First-principles data

alpha-quartz SiO2 [P3221], Pt on Si's site, net spin 1 μB at charge -1 and 0 μB at charge -2, in a metastable form at charge -2 by r2SCAN (remark: this method missed its lab check) -> (−1/−2) thermodynamic transition level above the valence band edge 4.69 eV, (−1/−2) thermodynamic transition level below the conduction band edge 1.91 eV
4H-SiC [P63mc], vanadium (V, which isn't a vacancy) on Si's site, on the quasi-cubic site of Si, net spin 0 μB at charge +1 and 1 μB at charge 0 by HISS (remark: this method missed its lab check) -> (+1/0) thermodynamic transition level above the valence band edge 1.00 eV, (+1/0) thermodynamic transition level below the conduction band edge 2.68 eV
hexagonal cadmium sulfide, point defect Ge_S by r2SCAN+rVV10 with HSE06 band edges (remark: a charge may not be stable) -> (+2/+1) thermodynamic transition level above the valence band edge 0.92 eV, (+2/+1) thermodynamic transition level below the conduction band edge 1.31 eV, (+1/0) thermodynamic transition level above the valence band edge 1.05 eV, (+1/0) thermodynamic transition level below the conduction band edge 1.18 eV
N_S–V_S complex with both defects in the same S plane of free-standing monolayer 2H-MoS2 by dielectric-dependent range-separated hybrid r2SCAN (remark: such values missed their lab check) -> (+1/0) thermodynamic transition level above the valence band edge 0.29 eV, (+1/0) thermodynamic transition level below the conduction band edge 2.47 eV, (+1/0) charge transition level relative to the vacuum level -6.37 eV, (0/−1) thermodynamic transition level above the valence band edge 1.29 eV, (0/−1) thermodynamic transition level below the conduction band edge 1.46 eV, (0/-1) charge transition level relative to the vacuum level -5.37 eV
monoclinic HfO2 [P21/c], Se on O's site, on the O site with 3 Hf neighbours at a mean 2.08 Å, net spin 0 μB at charge +2 and 1 μB at charge +1 by HISS (remark: it has rearranged away from the named sites; one charge is never the lowest (negative U); this method missed its lab check) -> (+2/+1) thermodynamic transition level above the valence band edge 3.13 eV, (+2/+1) thermodynamic transition level below the conduction band edge 3.45 eV
alpha-molybdenum ditelluride, point defect Ru_Mo by DD-RSH-CAM (remark: less sure for a partly filled d or f shell; a lower state may be missing) -> (0/−1) thermodynamic transition level above the valence band edge 0.80 eV, (0/−1) thermodynamic transition level below the conduction band edge 0.34 eV
ordered Hf0.5Zr0.5O2 [No. 7], point defect Si_Hf, chemically ordered alloy, most stable configuration at every charge state by DD-r2SCAN (remark: not checked against measurements) -> (0/−1) thermodynamic transition level above the valence band edge 5.25 eV, pressure dependence of the (0/-1) level above EV, d(ET − EV)/dP -19 meV/GPa, linear pressure coefficient of E_CBM − ε(0/-1) 33 meV/GPa
cubic boron nitride, (Va_N + C_N) complex, lowest formation energy configuration for each q by HSE06 (remark: not checked against measurements) -> (+1/0) thermodynamic transition level above the valence band edge 1.34 eV, pressure dependence of the (+1/0) level above EV, d(ET − EV)/dP -18 meV/GPa, linear pressure coefficient of E_CBM − ε(+1/0) 21 meV/GPa
silicon-I, point defect As_i, M_tot = 0 μ_B at q = +3, M_tot = 1 μ_B at q = +2 by DD-r2SCAN (remark: the same atoms are lower as another defect; it has rearranged away from the named sites; one charge is never the lowest (negative U)) -> (+3/+2) thermodynamic transition level above the valence band edge 0.39 eV, (+3/+2) thermodynamic transition level below the conduction band edge 0.76 eV
As2Se3 (arsenic triselenide) [No. 12], point defect B_i by DD-RSH-CAM (remark: a charge may not be stable; a lower state may be missing; this method missed its lab check) -> (+3/+1) thermodynamic transition level above the valence band edge 0.25 eV, (+3/+1) thermodynamic transition level below the conduction band edge 0.69 eV, (+1/−3) thermodynamic transition level above the valence band edge 0.79 eV, (+1/−3) thermodynamic transition level below the conduction band edge 0.14 eV
YAG (Y3Al5O12) [Ia-3d], W on Y's site by G0W0 from r2SCAN + r2SCAN relaxation energies (remark: spin-orbit coupling matters here, and is left out; less sure for a partly filled d or f shell; an unsure finite-size correction; the host's gap may be too narrow; not converged with the cell's size; not checked against measurements) -> (+3/+2) thermodynamic transition level above the valence band edge 1.91 eV
InGaZnO4 [P2/m], Al on Zn's site next to a vacancy of O, with its cations ordered, on the O site with 3 In + 1 Zn neighbours at a mean 2.12 Å, net spin 1 μB at charge +2 and 0 μB at charge +1, in a metastable form at charge +1 by DD-r2SCAN (remark: one charge is never the lowest (negative U); the pair isn't bound at some charges) -> (+2/+1) thermodynamic transition level above the valence band edge 3.12 eV, (+2/+1) thermodynamic transition level below the conduction band edge 0.96 eV